PaOBr3 (space group C2/m), +3.6% [100]/[010] shear strain by CHGNet 0.3.0+D3(BJ) (machine-learned potential) (remark: without LO-TO splitting) => highest zone-center phonon frequency 471 cm⁻¹